Computed values

## Cd8Se3Te5 [P3m1]
DFT-PBEsol results
atomic volume: 31.6 A^3/atom

## TiSc4AsTe2 [P2/m, No. 10]
r²SCAN+rVV10 results
remark: not the ground state
atomic volume: 23.7 A^3/atom

## AlNiMoTa [F-43m, No. 216], uniaxial strain ε = +1.5% along [001]
EAM (force field) results
atomic volume: 15.7 A^3/atom

## YFe2NiGa4 [R-3m]
HSE03 results
atomic volume: 16.3 A^3/atom